Simulation summary

- Mo(HCl)NCl2 adsorbed on the Mo/N-terminated (001) surface of β-Mo2N: RPBE//rev-vdW-DF2 (remark: the same calculation in rev-vdW-DF2 missed its lab check; a bond is so stretched that an adsorbate may be little more than its pieces) formation energy (against Mo(s), HCl(g), NH3(g) and H2(g)) -1.67 eV
- interstitial-type N defect in an electrode/dielectric/electrode stack of Ru(0001) and amorphous Al2O3, distance to the outermost electrode plane 1.1 Å, interface 1, sheet density 10.5×10¹³ cm⁻²: LAK (remark: one site in one model) number of Bader electrons that the electrode gains from the defect -0.88, Bader charge of the N atom -0.98 e
- amorphous InGaZnO4, O atom (bonded to 1 In, 1 Ga and 1 Zn; 3.45 Å from the defect) at an O vacancy (charge 0; the missing O was bonded to 2 In and 2 Zn; nearest metals In at 1.4 Å, Zn at 1.8 Å, In at 2.4 Å, Zn at 2.8 Å and In at 3.8 Å): r2SCAN (remark: not checked against measurements; a learned potential made the glass; with the core hole its sign may differ) initial-state O 1s binding-energy shift (relative to its element's mean in the defect-free film) -0.27 eV, initial-state O 1s binding-energy shift (relative to the same atom without the defect) 0.06 eV
- gas-phase dissociation ZnCl2(py) → ZnCl(py) + Cl, py: pyridine: ωB97M-V//ωB97X-D3(BJ) (remark: not checked against measurements) bond dissociation energy at 0 K 4.78 eV